Computed values

At the r2SCAN on HSE06 geometries level, the P_O defect in bixbyite indium oxide (charge +2, spin 1/2, about C1 symmetry, nucleus: In with 5 O at 2.09 to 2.22 Å and 1 P at 2.64 Å, 2.64 Å from the atom with the most spin) (remark: this charge is never the stable one; the isotropic part lacks core polarization) shows an A_iso(¹¹⁵In) of 17.2 MHz and a ¹¹⁵In anisotropic HF coupling A_aniso (A∥ = A_iso + 2A_aniso) of 12.2 MHz.